Calculated properties

NdSe (space group Fm-3m), on the lattice of NdTe by r2SCAN meta-GGA -> magnetic moment per atom 1.89 Bohr magnetons per atom
cubic Co (space group Fm-3m, #225) by GGA-PBE -> magnetic moment per atom 1.63 Bohr magnetons per atom; vs experimental value: saturation moment per atom 1.7 μB (close-packed cubic)
trigonal TiVS4 (space group P-3m1, #164), under biaxial strain of -2.4% in the (0001) plane, other dimensions fixed by PBE+D3(BJ) -> magnetic moment per atom 0.07 Bohr magnetons per atom
VSnSe4, isolated sheet, in-plane uniaxial ε = +1%, ⊥ shortest lattice translation, other dimensions kept constant by GGA-PBEsol (remark: doubtful) -> magnetic moment per atom 0.13 Bohr magnetons per atom